the Si + In system (two neutral atoms in free space) (lowest state found, V(r)/(Z_1Z_2e²/4πε_0r)) was studied in scalar-relativistic r²SCAN (remark: not checked against measurements), where its screening function (0.25 Å apart) equals 0.188, its screening function (0.3 Å apart) equals 0.150, its screening function (0.35 Å apart) equals 0.122, its screening function (0.4 Å apart) equals 0.0980, its screening function (0.45 Å apart) equals 0.0792 and its screening function (0.5 Å apart) equals 0.0649. Within rev-vdW-DF2, MoOF$_{3}$/Mo(321) (remark: this method missed its lab check) is found to have an adsorption energy (negative if bound) of -5.32 eV and a formation energy (against Mo(s), HF(g), H2O(g) and H2(g)) of -5.25 eV. Within r²SCAN+rVV10, Zr-doped BaTiO$_{3}$ perovskite (6 Zr replacing Ti per 8 f.u.) (single quasirandom supercell with P4mm symmetry at zero stress) (remark: not checked against measurements; its symmetry isn't settled) is found to have a mean bond length of Ba of 2.933 Å, a shortest bond of Ba of 2.874 Å, an effective coordination number of Ba of 11.9, a largest displacement of Ba from its ideal site of 0.07 Å, a mean bond length of Zr of 2.091 Å and a shortest bond of Zr of 2.057 Å. Within ωB97M-V//ωB97X-D3(BJ), gaseous SbH2F (name: fluorodihydridoantimony) is found to have a Sb 5p share of the orbital emptied by vertical ionization of 53 %, a Sb 5s share of the orbital emptied by vertical ionization of 17 %, a H 1s share of the orbital emptied by vertical ionization of 17 %, a F 2p share of the orbital emptied by vertical ionization of 10 % and a root-mean-square radius of the orbital emptied by vertical ionization of 1.7 Å. Within DD-PBE0 on HSE06 geometries, an interstitial hydrogen atom next to a missing indium atom in cubic In$_{2}$O$_{3}$ (charge -1, spin 1/2, on the In site with 6 O at a mean 2.19 Å, about C1 symmetry, nucleus: H with 1 O at 0.98 Å, part of the defect, 3.6 Å from the atom with the most spin) (remark: this charge is never the stable one) is found to have an isotropic ¹H hyperfine coupling a of 0.03 MHz, an axial ¹H hyperfine coupling b (A∥ = a + 2b) of 1.64 MHz and a net spin on the atom (in its Voronoi cell) of -0.001 electrons. Within DD-PBE0 on HSE06 geometries, a niobium-on-silicon substitution in alpha-quartz O$_{2}$Si (charge 0, spin 1/2, about C2 symmetry, nucleus: O with 1 Si at 1.61 Å and 1 Nb at 1.90 Å, 1.9 Å from the atom with the most spin, mean of 2 alike) is found to have an isotropic ¹⁷O hyperfine coupling a of 2.59 MHz, an axial ¹⁷O hyperfine coupling b (A∥ = a + 2b) of -5.85 MHz, a quadrupole coupling eQVzz/h of ¹⁷O of -2.97 MHz and a net spin on the atom (in its Voronoi cell) of 0.043 electrons. Within r2SCAN, a freestanding 3.03-nm-thick (111)-oriented thin film of AlIr (space group Pm$\bar{3}$m) (35 atomic layers, Al-terminated on both sides, T = 300 K, transport along [10$\bar{1}$]) (remark: not checked against measurements) is found to have a ballistic conductance per width (Fermi level shifted by -0.2 eV) of 13.3 G₀/nm, a ballistic conductance per width (Fermi level shifted by -0.1 eV) of 12.1 G₀/nm, a ballistic conductance per width (Fermi level shifted by +0.1 eV) of 11.6 G₀/nm and a ballistic conductance per width (Fermi level shifted by +0.2 eV) of 11.4 G₀/nm. Within r²SCAN on r²SCAN+rVV10 geometries, reacted HF (split into F (on Al) and H (on O)) on F-terminated amorphous Al$_{2}$O$_{3}$ (7.2 F nm⁻²) (at a coverage of 0.90/nm²) (remark: one small patch, and a learned potential made the glass; the surface is metastable, as it has a lower form; other products may be lower) is found to have a shift of the vacuum level by the adsorbate (relative to the adsorbate-free surface) of -0.13 eV. Within ωB97X-D3(BJ), the transition state of the gas-phase oxidative addition RhCl(CO)2 + Si2H6 → Rh(SiH3)2Cl(CO)2 (singlet path) is found to have a magnitude of the imaginary frequency of 222 cm-1, a Rh-H distance (additional bond between the two reactants) of 1.94 Å, a Rh-H Mayer bond order (additional bond between the two reactants) of 0.24 and a total Hirshfeld charge on the first reactant's atoms of -0.01 e. Ti in place of one Si atom 2.7 Å below the Si-terminated hexagonal MoSi2(10-11) surface was studied in BEEF-vdW on rescaled rev-vdW-DF2 geometries (remark: the same calculation in rev-vdW-DF2 missed its lab check on pure metals), where its substitution energy (Ti taken from solid Ti, Si returned to solid Si) equals 0.24 eV and its segregation energy (from the like site 4.5 Å deep, negative if this site is favored) equals -0.32 eV. brookite TiO2 with 5 Zr for Ti in 8 formula units (one quasi-random cell, stress-free, space group P1) was studied in r²SCAN+rVV10 (remark: not checked against measurements; the brookite cell's phonons weren't tested), where its mean bond length of Zr equals 2.086 Å, its effective coordination number of Zr equals 5.9, its mean bond length of Ti equals 1.959 Å and its effective coordination number of Ti equals 5.7. the gas-phase electron-impact dissociative ionization PdCl$_{2}$ + e⁻ → Cl⁺ + PdCl + 2e⁻ was studied in PBE0-D3(BJ)//ωB97X-D3(BJ) (remark: not checked against measurements), where its thermochemical threshold energy at 0 K equals 15.34 eV. An indium-on-lithium substitution in ferroelectric LiNbO$_{3}$ (space group R3c) was studied in DD-RSH-CAM, where its zero phonon line (hole capture at charge +1) equals 5.12 eV, its relaxation energy (hole capture at charge +1) equals 0.84 eV, its mean phonon energy (hole capture at charge +1) equals 95 meV, its lower bound on the Huang Rhys factor (hole capture at charge +1) equals 8.8, its classical barrier to nonradiative capture (hole capture at charge +1) equals 5.46 eV and its emission peak if radiative (hole capture at charge +1) equals 4.28 eV. The reaction CH3* → CH2* + H* (decomposition of an adsorbed fragment; the group's H moves to a surface Si atom that is two bonds from its site) at two neighbouring atoms of a step's edge (Si-CH3 and bare Si) on otherwise hydrogen-terminated 4H-SiC(000$\bar{1}$) surface with steps one bilayer high (periodic surface cell, 2.62 nm²) was studied in r²SCAN+rVV10, where its zero-point correction to the activation barrier equals -0.17 eV and its zero-point correction to the reaction energy equals -0.12 eV. the gas-phase conversion of InF$_{3}$ to In(SiH$_{3}$)F$_{2}$ via silylation by Si$_{2}$H$_{6}$ with release of SiH$_{3}$F was studied in ωB97X-D3(BJ), where its In-F distance (reacting bond in the first reactant) equals 1.92 Å, its In-F Mayer bond order (reacting bond in the first reactant) equals 0.91, its Hirshfeld charge on the In in the first reactant equals 0.99 e, its Si-Si distance (reacting bond in the second reactant) equals 2.33 Å, its Si-Si Mayer bond order (reacting bond in the second reactant) equals 0.95 and its Hirshfeld charge on the Si at the reaction site in the second reactant equals 0.2 e. The reaction Ru(EtCp)2 → C14H17Ru* + H* (by C-H scission, on the surface's metal atoms; Ru(EtCp)2 = bis(ethylcyclopentadienyl)ruthenium) at a full inhibitor layer of ethanol (bound by EtOH → C2H5O* + ½ H2; 6.7 per nm²) on clean (100) surface of TiN (simulation cell cross-section 1.78 nm²) was studied in optB88-vdW//r²SCAN+rVV10 (remark: not checked against measurements; other bonds change too), where its reaction energy (from the separated reactants to the adsorbed products) equals 1.77 eV. Within ωB97M-V/SMD//B3LYP-D4, the aqueous cleavage of the Si-N bond of Si(NH2)2(OH)-NHSiH3 (a cluster model of silicon nitride) by water (3 further explicit waters, in pure water, associative path) (remark: this method missed its lab check) is found to have a Gibbs energy of the fourth intermediate relative to the separated reactants (adduct, 25 °C) of 14.2 kJ/mol, a Gibbs energy of the fifth transition state relative to the separated reactants (Si-N breaks, 25 °C) of 19.5 kJ/mol and a Gibbs energy of the product complex relative to the separated reactants (25 °C) of -37.5 kJ/mol. an O vacancy in amorphous In-Ga-Zn oxide (In:Ga:Zn = 4:2:3) (168-atom sample no. 1) was studied in HSE06 (remark: a learned potential made the glass; not checked against measurements; the RPA puts such levels lower in energy; corrected for the glass's own relaxation), where its transition level below conduction band (+2/0, between each charge's most stable site) equals -0.40 eV. Within LAK on r²SCAN geometries, an In atom (bonded to 5 O; 3.70 Å from the defect) at an O vacancy holding one H (charge +1; as H on metal; the missing O was bonded to 3 In and 1 Zn; nearest metals Zn at 1.9 Å, In at 2.1 Å, In at 2.2 Å, In at 2.4 Å and In at 3.6 Å) in a-In–Ga–Zn–O with cation ratio In:Ga:Zn = 4:1:1 (remark: such values missed their lab check, which had only other elements; a learned potential made the glass) is found to have a quadrupole coupling C_Q of ¹¹⁵In of -217 MHz. The reaction NH3(g) → N(surface) + 3/2 H2(g) on initially bare NiAl(110), after adsorbing 1.1 N per nm² (0.92 nm² cell) was studied in RPBE//r²SCAN+rVV10 (remark: r2SCAN+rVV10 missed its lab check), where its mean reaction energy (from zero up to this coverage) equals 1.01 eV. Within r²SCAN+rVV10, the reaction MgCl2* + PMe3(g) → MgCl2(PMe3)* at a top Mg atom (originally bonded to 5 O) on adsorbate-free MgO(100) (1.41 nm^2 surface supercell) (remark: not checked against measurements; a state may be metastable) is found to have a reaction energy of the ligand's uptake of -0.89 eV. Ba-doped antipolar orthorhombic Pbca ZrO$_{2}$ with 6.25% Ba on the cation sites and 3.12% charge-compensating O vacancies on the O sites (zero stress, one Zr$_{30}$Ba$_{2}$O$_{62}$ special quasirandom structure (SQS)) was studied in r²SCAN+rVV10, where its mean Bader charge of Ba equals 1.54 e, its mean Bader charge of Zr equals 2.68 e and its mean Bader charge of O equals -1.34 e. The reaction N-H* + Mo(cht)(CO)3 → N-Mo(CO)3(cht·H)* (Mo(cht)(CO)3 = tricarbonyl(cycloheptatriene)molybdenum) on (3 NH$_{2}$ + 1 NH$_{3}$) per 4 top Al atoms on AlN(0001) (1.00 nm² periodic slab, gas held at 10 Pa) was studied in transition-state theory on rev-vdW-DF2//r²SCAN+rVV10 (remark: this method missed its lab check on sticking probabilities; the polar slab has an unscreened field; with estimated vibrations), where its log10 of the rate constant of the reaction from the adsorbed state in s⁻¹ (250 °C) equals -11.8. Within r²SCAN+rVV10, a surface Ir atom (bonded to 9 Ir, and to C of the adsorbate; 1.2 Å below the adsorbate-free surface's top heavy atom) beside the adsorbed product of the step RuCp2 → Ru(C5H5)* + C5H5* on Ir(111)-(2×2)-O (θ = 1/4, fcc sites) (at a coverage of 0.98/nm²) (remark: the product may have lower forms) is found to have a shortest bond length Ir-Ir of 2.66 Å, a longest bond length Ir-Ir of 2.76 Å and a bond length Ir-C (to the adsorbate) of 2.14 Å.